{"compound": "w-BN", "space_group": "P63mc", "system": "neutral B interstitial, 36-atom cell", "method": "HSE06 hybrid DFT", "remark": "doubtful", "total magnetic moment per cell [μB]": 0.000, "highest spin magnetic moment among all atomic sites [μB]": 0.000}
{"compound": "W2S3Te", "space_group": "P3m1", "system": "neutral S vacancy (site 3 of 3), 24-atom cell", "method": "PBE+D3(BJ)", "remark": "doubtful", "total magnetic moment per cell [μB]": 0.110, "highest spin magnetic moment among all atomic sites [μB]": 0.027}
{"compound": "GeN₈Si₅", "space_group": "Pm, no. 6", "system": "neutral vacancy on the Si sublattice (site 2 of 5), 28-atom cell", "method": "DFT (PBE)", "remark": "doubtful: the moment doesn't fit the electron count, so bands are partly filled on this k-mesh", "total magnetic moment per cell [μB]": 2.957, "highest spin magnetic moment among all atomic sites [μB]": 0.661}
{"compound": "WO₃ (tungsten oxide)", "space_group": "Pm-3m, no. 221", "system": "neutral H interstitial, 32-atom cell", "method": "DFT (PBE)", "total magnetic moment per cell [μB]": 0.998, "highest spin magnetic moment among all atomic sites [μB]": 0.383}
{"compound": "Sn2SeTe", "space_group": "R-3m", "system": "neutral Se vacancy, 28-atom cell", "method": "r2SCAN meta-GGA", "remark": "doubtful", "total magnetic moment per cell [μB]": 0.221, "highest spin magnetic moment among all atomic sites [μB]": 0.016}
{"compound": "Cd₂MnS₃ (cadmium manganese sulfide)", "space_group": "P3m1, no. 156", "system": "Cd-site In (site 2 of 2), 25% In", "method": "DFT (PBE)", "remark": "not the ground state; doubtful: the moment doesn't fit the electron count, so bands are partly filled on this k-mesh", "total magnetic moment per cell [μB]": 9.286, "highest spin magnetic moment among all atomic sites [μB]": 4.139}
{"compound": "S₇SeSn₂Ti₂", "space_group": "P3m1, no. 156", "system": "Sn-site Al (site 2 of 2), 1 in 6", "method": "PBE+D3(BJ)", "remark": "doubtful: the moment doesn't fit the electron count, so bands are partly filled on this k-mesh", "total magnetic moment per cell [μB]": 0.619, "highest spin magnetic moment among all atomic sites [μB]": 0.059}
{"compound": "HfZrTi₂O₈ (hafnium zirconium titanium oxide)", "space_group": "Pmm2, no. 25", "system": "O-site N (site 4 of 8), 1 in 16", "method": "DFT (PBE)", "total magnetic moment per cell [μB]": 1, "highest spin magnetic moment among all atomic sites [μB]": 0.584}
{"compound": "Ge3Si3N8", "space_group": "P-6", "system": "neutral N vacancy (next to 3 Si), 28-atom cell", "method": "r2SCAN meta-GGA", "total magnetic moment per cell [μB]": 1, "highest spin magnetic moment among all atomic sites [μB]": 0.106}
{"compound": "HfGeO4", "space_group": "I41/a", "system": "Sb substituting for Ge, 1 in 4", "method": "DFT-LDA", "remark": "doubtful: the moment doesn't fit the electron count, so bands are partly filled on this k-mesh", "total magnetic moment per cell [μB]": 0.852, "highest spin magnetic moment among all atomic sites [μB]": 0.188}
{"compound": "CsLaS2", "space_group": "R-3m", "system": "Hf substituting for La, 1 in 7", "method": "DFT (PBEsol)", "remark": "doubtful", "total magnetic moment per cell [μB]": 0.103, "highest spin magnetic moment among all atomic sites [μB]": 0.007}
{"compound": "BiS₃Sb", "system": "Bi-site Sn in a sheet, 1 in 4", "method": "LAK", "remark": "doubtful", "total magnetic moment per cell [μB]": 1}
{"compound": "BaSi6N8", "space_group": "Imm2", "system": "C substituting for N (site 3 of 3), 1 in 16", "method": "DFT (PBE)", "total magnetic moment per cell [μB]": 1, "highest spin magnetic moment among all atomic sites [μB]": 0.213}
{"compound": "TiSiC2", "space_group": "P3m1", "system": "neutral Ti interstitial, 36-atom cell", "method": "RPBE", "remark": "doubtful", "total magnetic moment per cell [μB]": 0.147, "highest spin magnetic moment among all atomic sites [μB]": 0.096}
{"compound": "spinel Al₂CdO₄", "system": "neutral vacancy on the Cd sublattice, 28-atom cell", "method": "DFT (PBE)", "total magnetic moment per cell [μB]": 2, "highest spin magnetic moment among all atomic sites [μB]": 0.377}
{"compound": "Y₂ScInN₄ (yttrium scandium indium nitride)", "space_group": "Cm, no. 8", "system": "Y-site Ba (site 2 of 2), 25% Ba", "method": "DFT (PBEsol)", "total magnetic moment per cell [μB]": 1, "highest spin magnetic moment among all atomic sites [μB]": 0.271}
{"compound": "CN₇Si₆", "space_group": "P3, no. 143", "system": "far pair", "method": "DFT-LDA", "remark": "doubtful: the moment doesn't fit the electron count, so bands are partly filled on this k-mesh", "total magnetic moment per cell [μB]": 1.5, "highest spin magnetic moment among all atomic sites [μB]": 0.519}
{"compound": "HfZr₃O₈ (hafnium zirconium oxide)", "space_group": "Pmm2, no. 25", "system": "Zr-site Y (site 2 of 2), 1 in 6", "method": "DFT (PBEsol)", "remark": "doubtful", "total magnetic moment per cell [μB]": 0.415, "highest spin magnetic moment among all atomic sites [μB]": 0.066}
{"compound": "GeSi₃", "space_group": "R3m, no. 160", "system": "neutral vacancy on the Si sublattice (next to 4 Si), 28-atom cell", "method": "DFT-LDA", "remark": "doubtful", "total magnetic moment per cell [μB]": 0.219, "highest spin magnetic moment among all atomic sites [μB]": 0.032}
{"compound": "Ca₂GeSiSr₂", "space_group": "Pmn2₁, no. 31", "system": "Ca-site Y (next to 1 Ge and 3 Si), 1 in 8", "method": "DFT (PBEsol)", "remark": "doubtful", "total magnetic moment per cell [μB]": 0.204, "highest spin magnetic moment among all atomic sites [μB]": 0.018}
{"compound": "La₃Al₂GaO₉ (lanthanum aluminum gallium oxide)", "space_group": "P-3m1, no. 164", "system": "neutral vacancy on the La sublattice (site 1 of 2), 45-atom cell", "method": "WC", "remark": "doubtful", "total magnetic moment per cell [μB]": 0.086, "highest spin magnetic moment among all atomic sites [μB]": 0.006}
{"compound": "matlockite-type BrFPb", "system": "Br-site S, 1 in 8", "method": "DFT (PBEsol)", "total magnetic moment per cell [μB]": 0.994, "highest spin magnetic moment among all atomic sites [μB]": 0.437}
{"compound": "Al₆As₃PSb₂", "space_group": "Cm, no. 8", "system": "neutral vacancy on the As sublattice (site 2 of 3), 36-atom cell", "method": "DFT (PBE)", "remark": "doubtful: the moment doesn't fit the electron count, so bands are partly filled on this k-mesh", "total magnetic moment per cell [μB]": 0.845, "highest spin magnetic moment among all atomic sites [μB]": 0.042}
{"compound": "W3MoSe4Te4", "space_group": "Cm", "system": "Sb substituting for Te (site 1 of 4), 12.5% Sb", "method": "DFT-LDA", "remark": "doubtful", "total magnetic moment per cell [μB]": 0.470, "highest spin magnetic moment among all atomic sites [μB]": 0.090}